Simulation summary

single Ta atom adsorbed on Rh(111) / DFT-PBEsol (remark: the same calculation in r2SCAN+rVV10 missed its lab check on barriers) / adatom migration barrier for hopping in the most favourable direction: 0.415 eV
a single Ge adatom on diamond(111), with one H on each top C atom / HSE06//r²SCAN+rVV10 (remark: the same calculation in r2SCAN+rVV10 missed its lab check on barriers) / adatom migration barrier for hopping in the most favourable direction: 0.041 eV
a single Al adatom on monolayer h-BN under 3% of biaxial tension / rev-vdW-DF2 (remark: the same calculation in r2SCAN+rVV10 missed its lab check on barriers) / adatom migration barrier for hopping in the most favourable direction: 0.062 eV
one adsorbed Ir atom on a (111)-oriented Al substrate compressed by 1.5% along both in-plane directions / r²SCAN+rVV10 (remark: not checked against measurements) / adatom migration barrier for hopping in the most favourable direction: 0.200 eV / activation barrier for atomic exchange between the adatom and the surface layer: 0.583 eV
isolated Mn adatom on Ir(111) under 3% biaxial tensile strain / RPBE (remark: not checked against measurements) / adatom migration barrier for hopping in the most favourable direction: 0.222 eV
single Sn atom adsorbed on Pt(100) / DFT-PBEsol (remark: the same calculation in r2SCAN+rVV10 missed its lab check on barriers) / adatom migration barrier for hopping in the most favourable direction: 0.853 eV / activation barrier for atomic exchange between the adatom and the surface layer: 0.809 eV
a single Ru adatom on Ag(111) under 1.5% of biaxial tension / RPBE (remark: not checked against measurements) / adatom migration barrier for hopping in the most favourable direction: 0.019 eV
single Sb adatom on a WSe2 monolayer / rev-vdW-DF2 (remark: the same calculation in r2SCAN+rVV10 missed its lab check on barriers) / adatom migration barrier for hopping in the most favourable direction: 0.020 eV